Calculated properties

Mo₂SBr₂ [#63] by r2SCAN+rVV10, averaged at 300 K -> mean hole mass 0.67 mₑ